{"compound": "In₂O₃ with an amorphous structure", "system": "O atom (bonded to 4 In; 3.20 Å from the defect) at an O vacancy (charge +2; the missing O was bonded to 4 In; nearest metals In at 2.2 Å, In at 2.5 Å, In at 2.9 Å, In at 3.0 Å and In at 3.6 Å)", "method": "r2SCAN", "remark": "such values missed their lab check; a learned potential made the glass", "quadrupole coupling C_Q of ¹⁷O [MHz]": 2.89, "field-gradient asymmetry η": 0.43}
{"compound": "a-InGaZnO₄ at a low density of 5.24 g/cm³", "system": "O atom (bonded to 2 In and 1 Zn at 1.91 to 2.09 Å), quenched structure 5, no defects", "method": "r2SCAN", "remark": "such values missed their lab check; a learned potential made the glass", "quadrupole coupling C_Q of ¹⁷O [MHz]": 3.20, "field-gradient asymmetry η": 0.65}
{"compound": "amorphous In-Ga-Zn oxide (In:Ga:Zn = 1:1:4)", "system": "O atom (bonded to 1 In, 1 Ga and 2 Zn; 3.25 Å from the defect) at an O vacancy (charge 0; the missing O was bonded to 4 Zn; nearest metals Zn at 1.5 Å, Zn at 1.8 Å, Zn at 1.9 Å, Zn at 2.8 Å and Zn at 3.3 Å)", "method": "LAK on r2SCAN geometries", "remark": "such values missed their lab check; a learned potential made the glass", "quadrupole coupling C_Q of ¹⁷O [MHz]": -2.62}
{"compound": "amorphous In-Ga-Zn oxide (In:Ga:Zn = 1:4:1)", "system": "O atom (bonded to 2 In and 2 Ga; 2.51 Å from the defect) at an O vacancy holding two H (charge 0; as two H on metals; the missing O was bonded to 1 In and 2 Ga; nearest metals Ga at 2.1 Å, Ga at 2.4 Å, In at 2.5 Å, Ga at 2.9 Å and Ga at 3.3 Å)", "method": "LAK on r2SCAN geometries", "remark": "such values missed their lab check; a learned potential made the glass", "quadrupole coupling C_Q of ¹⁷O [MHz]": -2.59}